First-principles data

Calculations on a complex of Y substituting for Zr and C substituting for O in baddeleyite (ZrO2) (charge 0, spin 1/2, on the O site with 3 Zr at a mean 2.09 Å, about C1 symmetry, nucleus: Zr with 7 O at 2.07 to 2.26 Å, 3.12 Å from the atom with the most spin) with hybrid DFT (HSE06) yield a quadrupole coupling eQVzz/h of ⁹¹Zr of -40.3 MHz, a field-gradient asymmetry η of 0.33, a net spin on the atom (in its Voronoi cell) of 0.008 electrons, a net s spin on the atom (in its PAW sphere) of 0.002 electrons and a net d spin on the atom (in its PAW sphere) of 0.006 electrons.
With hybrid DFT (HSE06), we obtain for W substituting for Hf in ordered Hf0.5Zr0.5O2 [Pc, #7] (polar orthorhombic phase, Hf and Zr in alternate (001) planes, charge +1, spin 1/2, about C1 symmetry, nucleus: Zr with 7 O at 2.03 to 2.28 Å, 3.49 Å from the atom with the most spin) (remark: not checked against measurements) a quadrupole coupling eQVzz/h of ⁹¹Zr of 23.4 MHz and a field-gradient asymmetry η of 0.64.